Within B2GP-PLYP-D3(BJ)//ωB97X-D3(BJ), the gas-phase dissociative ionization e⁻ + Mo(CO)2(PMe3) → Mo(CO)(PMe3) + CO⁺ + 2 e⁻ (remark: not checked against measurements; spin-contaminated) is found to have a 0 K thermochemical threshold energy of 16.96 eV.